DFT results

| crystal | space group | functional | remark | formation enthalpy [eV per atom] |
|---|---|---|---|---|
| SrBaGeSe$_{4}$ | Pm | PET-OMAD-S (machine-learned potential) | - | -1.31 |
| AlCu$_{2}$Ag | P4/mmm | MS-B86bl | - | -0.13 |
| Ni$_{2}$AlRu$_{3}$ | P3m1 | AM05 | - | -0.09 |
| HgMgTeSe | Cm | PET-MAD-S 1.6 (machine-learned potential) | - | -0.76 |
| In4GaP3As2 | R3m | HSE06 hybrid DFT | - | -0.34 |
| Hf$_{2}$Y$_{2}$GeSi | P4mm | HSE06 hybrid DFT | doubtful: it includes the strain energy of another functional's geometry | -0.72 |
| ScTiZr6Cu4 | I4mm | r2SCAN meta-GGA | - | -0.12 |
| Be$_{3}$Hg$_{2}$S$_{5}$ | R3m | r2SCAN meta-GGA | - | -0.69 |
| AgCd2InO4 | I-42m | HSE06 hybrid DFT | - | -0.97 |
| CuSr$_{2}$Ge | Amm2 | r2SCAN meta-GGA | - | -0.38 |
| GaHg$_{2}$Ag | R3m | SOGGA | - | 0.02 |
| L12 Cu$_{3}$Pd | Pm$\bar{3}$m | r2SCAN+rVV10 | - | -0.10 |
| Al$_{2}$Pt$_{5}$La | I4/mmm | r2SCAN meta-GGA | - | -1.05 |
| AgPt$_{5}$Si | P4/mmm | PET-OMat-S (machine-learned potential) | - | -0.29 |
| CoRu$_{2}$Ta | P4/mmm | MS2 | - | -0.19 |
| MgSrO$_{2}$ | P3$_{1}$21 | PBEsol+D3 | - | -2.89 |